Crystal; Symmetry; Theory; Result
TaNb3Se2; C2/m; r2SCAN; calculated Eg 0.0 eV
SrCaMgAg; F-43m; r2SCAN; "Sr-4d N(EF) per eV per Sr atom 1.23; Ca-3d N(EF) per eV per Ca atom 0.82; Ag-4d N(EF) per eV per Ag atom 0.038"
Sc2PdIn; P4/mmm; r2SCAN; "Sc 3d orbital occupancy per atom 1.8; band center ε_3d − EF of occupied Sc states -1.95 eV; Pd 4d orbital occupancy per atom 9.3; band center ε_4d − EF of occupied Pd states -3.27 eV; In 5s orbital occupancy per atom 1.2; band center ε_5s − EF of occupied In states -6.14 eV"
SrIrSb2; Immm; r²SCAN+rVV10; "Ir 5d orbital occupancy per atom 8.3; band center ε_5d − EF of occupied Ir states -2.87 eV; Sb 5s orbital occupancy per atom 1.7; band center ε_5s − EF of occupied Sb states -9.90 eV; Sb 5p orbital occupancy per atom 3.6; band center ε_5p − EF of occupied Sb states -3.52 eV"
Y2IrAu; Fm-3m; r2SCAN; "average atomic basin volume of yttrium from Bader analysis 14.6 Å3; average atomic basin volume of iridium from Bader analysis 29.6 Å3; average atomic basin volume of gold from Bader analysis 26.8 Å3"
Ca6Se5S; C2/m; r²SCAN+rVV10; "average atomic basin volume of calcium from Bader analysis 13.7 Å3; average atomic basin volume of selenium from Bader analysis 37.4 Å3; average atomic basin volume of sulfur from Bader analysis 34.3 Å3"
CsY(SeO3)2; Pa-3; r2SCAN; "electron DOS effective mass 2.1 mₑ; conduction band effective density of states Nc at 300 K 7.9e+19 cm^-3; energy difference between the first and second conduction bands 0.00 eV; valence-band hole effective mass 1.6 mₑ; m*_DOS,h 1.5 mₑ; effective density of states at the valence band edge at 300 K 4.6e+19 cm^-3"
Ca2LaSi4; Immm; r2SCAN; "average atomic basin volume of calcium from Bader analysis 14.9 Å3; average atomic basin volume of lanthanum from Bader analysis 23.1 Å3; average atomic basin volume of silicon from Bader analysis 26.5 Å3"
K2SrVB5O12; P21; r²SCAN with spin–orbit coupling; r2SCAN band gap with spin-orbit coupling 4.39 eV
CaBi2NbO8; Cmmm; r2SCAN; "magnitude of CQ(Bi) 169 MHz; highest NQR transition frequency for Bi 27.1 MHz; Vzz at the Nb nucleus 12.4 ×10²¹ V/m²; EFG asymmetry (Nb) 0.29; magnitude of CQ(Nb) 95.8 MHz; highest NQR transition frequency for Nb 15.9 MHz"
Cs2CeCu3F12; R-3m; r2SCAN; saturation magnetization 0.038 T
Pb3As2Te6; R-3m; r²SCAN+rVV10; "me* in the ab plane 0.30 mₑ; effective mass of electrons along the crystallographic c axis 1.7 mₑ"
MgAl2O4 (magnesium aluminum oxide); R3m; HSE06; "calculated smallest valence-to-conduction band separation at the same k-point 6.36 eV; calculated band gap with SOC 6.35 eV"
Sc2IrGa; P4/mmm; r2SCAN; "ε2 at 3 eV excluding the intraband (Drude) term 13; ε2 at 5 eV excluding the intraband (Drude) term 12"
NiSnAs; P21/c; r2SCAN; "reflectance (λ = 450 nm) 59 %; reflectance (λ = 550 nm) 57 %; reflectance (λ = 633 nm) 60 %; reflectance (λ = 650 nm) 59 %"
LiLu(CO3)2; R-3; r²SCAN shifted to the HSE06 gap; "E_onset (direct absorption, α = 1/μm) 7.12 eV; calculated absorption threshold measured from the band-gap energy 0.54 eV; E_onset (direct absorption, α = 10/μm) 7.66 eV; α at 589 nm (direct transitions only) 0.00 per μm; ideal PCE at 0.5 μm absorber thickness (direct transitions only) 0.0 %"
Cr5Rh6Sn; Immm; r2SCAN; density of states at the Fermi level 0.82 per eV per atom
RbAc2CuS4; Cmcm; r²SCAN+rVV10; ΔEf -1.9 eV atom⁻¹
SrPtF5; C2/c; r2SCAN; "Sr-4d N(EF) per eV per Sr atom 0.005; Pt-5d N(EF) per eV per Pt atom 0.56; F-2p N(EF) per eV per F atom 0.048"
Sc4Ni2IrZn; R-3m; r2SCAN; B0 117 GPa
K2BaAm2O7; I4/mmm; r2SCAN; "electron DOS effective mass 24 mₑ; conduction band effective density of states Nc at 300 K 2.9e+21 cm^-3; energy distance to the next-lowest conduction band with the same spin orientation 0.00 eV; valence-band hole effective mass 7.8 mₑ; m*_DOS,h 10 mₑ; effective density of states at the valence band edge at 300 K 8.2e+20 cm^-3"
LaCu2Au10; Fmmm; r2SCAN; "average atomic basin volume of lanthanum from Bader analysis 20.5 Å3; average atomic basin volume of copper from Bader analysis 11.4 Å3; average atomic basin volume of gold from Bader analysis 19.4 Å3"
Pb4VSb3O13; Cm; r²SCAN+U; magnitude of ms(V) with SOC 1.53 Bohr magnetons
La5MgAg4; P4/mmm; r2SCAN; "modulus of elasticity in shear 16.7 GPa; E 45.0 GPa; Poisson's ratio σ 0.35; ρ_calc 6.71 g/cm^3; bulk modulus B 48.5 GPa; AU 1.2"
Pt2Zn2Ga; P-3m1; r2SCAN; volume per atom 16 Å^3/atom
BOF; Cm; r²SCAN+rVV10; electron band mass 1.50 mₑ
DyPt2Si2; P4/nmm; r2SCAN; "free-carrier plasma frequency 5.05 eV; rms Fermi velocity ⟨v_F²⟩^(1/2) 6.17 ×10⁵ m/s; ρλ 12.3 ×10⁻¹⁶ Ω m²; smallest principal plasma frequency 3.99 eV; max. plasma freq. 5.51 eV; resistivity–mean free path product along the best axis 10.4 ×10⁻¹⁶ Ω m²"
Nb5Te4; I4/m; r2SCAN; stiffness coefficient c16 9.9 GPa
Na3Ba2SrAs2P; Amm2; r²SCAN+rVV10; energy spacing of the two uppermost valence bands 0.19 eV
Mg4RhIrSi2; P-6m2; r2SCAN; ΔEf -0.6 eV atom⁻¹
YPSe2S2; P-1; r²SCAN+rVV10 shifted to the HSE06 gap; "calculated absorption threshold measured from the band-gap energy 0.37 eV; E_onset (direct absorption, α = 10/μm) 3.66 eV; α at 589 nm (direct transitions only) 0.00 per μm; ideal PCE at 0.5 μm absorber thickness (direct transitions only) 5.0 %"
CrPd5Se; P4/mmm; r²SCAN with spin–orbit coupling; "MAE density 0.86 MJ/m³; magnetic anisotropy energy (MAE) 0.60 meV per magnetic atom"